Computed values

At the HSE level, ZnMoN2 (P63mc) shows a volume per atom of 10.4 Å^3/atom.